Calculated properties

gas-phase reaction Mo((CH3)3CN)2(N(CH3)2)2 → Mo((CH3)3CN)(N(CH3)2)2 + (CH3)3CN / rev-vdW-DF2//PBE0-D3(BJ) (remark: not checked against measurements; a ground state's spin is unsure; a species has a lower, rearranged form) / ΔH_rxn at 298 K 497.0 kJ/mol
gas-phase reaction e + InCl2(OSiH3) → SiH3O⁺ + InCl2⁻ + e (ion-pair formation, rearranged cation) / ωB97M-V//ωB97X-D3(BJ) (remark: not checked against measurements) / minimum energy thermochemically required for the reaction at 0 K 6.48 eV
amorphous oxide with a metal composition of In:Ga:Zn = 3:1:2, In atom (bonded to 5 O at 2.04 to 2.25 Å), defect-free, melt-quenched sample 4 / LAK on r2SCAN geometries (remark: such values missed their lab check, which had only other elements; a learned potential made the glass) / nuclear quadrupole interaction constant C_Q(¹¹⁵In) 194 MHz
amorphous In-Ga oxide (In:Ga = 1:2), Ga atom (neighbours O at 1.84, 1.94, 1.95 and 1.97 Å; nearest metal Ga at 2.68 Å; 1.86 Å from the defect) at an O vacancy (charge +1; the missing O was bonded to 3 Ga; nearest metals Ga at 1.6 Å, Ga at 1.9 Å, Ga at 2.2 Å, In at 3.2 Å and Ga at 3.7 Å) / DFT (r2SCAN) (remark: not checked against measurements; a learned potential made the glass; this method's Ga and In couplings were 30 to 70% too small in two measured radicals; the isotropic part lacks core polarization; this form is never the stable one in HSE06) / isotropic average Tr(A)/3 of the ⁶⁹Ga hyperfine tensor 705 MHz / ⁶⁹Ga principal HFCC (smallest in magnitude) 667 MHz / intermediate-magnitude principal value of the ⁶⁹Ga hyperfine tensor 668 MHz / principal ⁶⁹Ga hyperfine coupling constant of largest magnitude 779 MHz
the reaction Al(CH3)2I* → Al(CH3)2* + I* on Mo(111) / rev-vdW-DF2 (remark: this method puts whole depositions too far uphill) / ΔE_rxn (species adsorbed separately) -0.49 eV
alpha-Al2O3, Br substituting for O, charge state +1 / DFT (r2SCAN) / smallest eigenvalue of the on-site force-constant matrix of Br 11.6 eV/Å² / intermediate principal value of the onsite force-constant tensor Φ_ii of the bromine atom 26.7 eV/Å² / Br self-force constant along the stiffest principal axis 36.6 eV/Å²
breakdown of Al(CH2CHCH2)Cl already adsorbed on Al/Ni-terminated NiAl(110) into AlCl* and CH2CHCH2* / optB88-vdW//rev-vdW-DF2 (remark: the same calculation in rev-vdW-DF2 missed its lab check; the saddle has no imaginary mode on a rigid slab) / E_TS − E_IS, with the adsorbed reactant as initial state 0.51 eV
3C-SiC (space group F-43m), Al interstitial, q = +3, n_def = 1 × 10²⁰ cm⁻³, no scattering by free carriers / HSE06 (partly with r2SCAN force constants) + T-matrix and Boltzmann transport (remark: the same calculation in r2SCAN missed its lab check on dopants that give free carriers; the defect's scattering is probably a little low; may not be converged in the phonon mesh) / κ_lat(200 K) 475 W/m-K / κ_lat(400 K) 220 W/m-K / κ_lat(600 K) 149 W/m-K
a-In-Ga-Zn-O (In:Ga:Zn = 1:1:2) containing an H_i defect, realization no. 5 of the 162-atom cell, electron chemical potential at the CBM, atomic reference ½H2 / HSE06 (relaxed in HSE06) (remark: a learned potential made the glass; the activation energy is too high, to judge by measurements) / E_form,min + E_mig (long-range), charge +1 0.29 eV
amorphous Ga-Zn-O with Ga:Zn = 5:1, H atom (neighbours Ga at 1.68 Å (which has 2 O), Ga at 1.74 Å (4 O); nearest O at 2.52 and 2.67 Å) at an O vacancy holding one H (charge 0; as H on metal; the missing O was bonded to 3 Ga; nearest metals Ga at 1.6 Å, Ga at 1.8 Å, Ga at 2.3 Å, Ga at 3.4 Å and Ga at 3.5 Å) / LAK on r2SCAN geometries (remark: a learned potential made the glass; this form is never the stable one in HSE06) / atomic s spin population ρ_s in the PAW sphere 0.034 electrons
an isolated pair of neutral Ni and Mo atoms, lowest electronic state found, classical scattering by the repulsive part of the potential, Ni striking Mo at rest, by laboratory energy / scalar-relativistic r2SCAN (remark: not checked against measurements) / S_n(E = 161 eV) 281 eV Å² / S_n(E = 484 eV) 543 eV Å² / S_n(E = 1612 eV) 1040 eV Å² / S_n(E = 4835 eV) 1680 eV Å²
amorphous In-Ga-Zn oxide (In:Ga:Zn = 4:1:1), O atom (of a hydroxyl; neighbours Zn at 1.99 Å (which has 5 O), Ga at 2.07 Å (5 O), In at 2.24 Å (6 O); H at 1.025 Å; 1.03 Å from the defect) at interstitial H (charge +1; as a hydroxyl; nearest metals Zn at 2.3 Å, In at 2.6 Å, Ga at 2.7 Å, In at 2.7 Å and In at 2.9 Å) / DFT (r2SCAN) (remark: not checked against measurements; a learned potential made the glass; includes a lasting rearrangement of the glass; without the cell's charged background, about 0.2 eV higher per unit of positive charge; with the core hole its sign may differ) / initial-state ΔBE(O 1s) vs. the O mean in the defect-free film 0.46 eV / O 1s binding energy shift without final-state effects, relative to the same atom in the absence of the defect 0.79 eV
the Al adatom on Al-terminated CsCl-type RuAl(111), ideal cut, lowest-energy termination / PBEsol + transition-state theory with r2SCAN vibrations (remark: the same calculation in r2SCAN missed its lab check on pure metals' adatoms; this ideal face wouldn't be stable in equilibrium; uses lower magnetic states in which it wasn't relaxed) / log₁₀(D_d / cm² s⁻¹) at 300 °C -10.3
isolated neutral As–Br diatomic system, lowest potential curve found, separated-atom asymptote set to zero / scalar-relativistic PBE0 (remark: not checked against measurements) / V(r = 0.6 Å) 1050.1 eV / V(r = 0.7 Å) 581.8 eV / V(r = 0.8 Å) 339.1 eV / V(r = 0.9 Å) 209.4 eV / V(r = 1 Å) 134.7 eV / V(r = 1.1 Å) 88.31 eV
polar orthorhombic (Pca21) ZrO2 with uncompensated vacancies on 4.69% of the O sites, stress-free, Zr32O61 cell / DFT (LDA) (remark: not checked against measurements) / ⟨ε^S⟩, static relative permittivity 24.5 / mean high-frequency relative permittivity 6.40 / static dielectric constant along the long a axis at fixed strain 22.1 / low-frequency dielectric constant along [010], clamped cell 26.4 / ε_cc(0) at fixed strain, c being the polar axis 25.2
amorphous In-Ga oxide (In:Ga = 1:1), O atom (neighbours In at 2.10 Å (which has 5 O), In at 2.22 Å (6 O), In at 2.30 Å (5 O), In at 2.35 Å (6 O); 2.99 Å from the defect) at an O vacancy holding one H (charge +1; as H on metal; the missing O was bonded to 2 In and 1 Ga; nearest metals In at 1.8 Å, In at 2.0 Å, Ga at 2.8 Å, In at 3.6 Å and Ga at 3.7 Å) / LAK on r2SCAN geometries (remark: such values missed their lab check; a learned potential made the glass; includes a lasting rearrangement of the glass) / oxygen-17 quadrupolar coupling C_Q 1.61 MHz / quadrupole asymmetry parameter η 0.76